Simulation summary

[HSE06] CaTl2Br4 [C2/m], (100) facet, thickness t = 12.2 Å: ionization potential = 6.82 eV
[LDA] HfSeTe [F-43m], (110) surface, 11.0 Å film: ionization potential = 5.37 eV
[rVV10] ThNAt [P4/nmm], 2D slab, 3L: ionization potential = 5.66 eV
[rev-vdW-DF2] GeSbSe [C2/m], 2D slab, 2L: ionization potential = 4.73 eV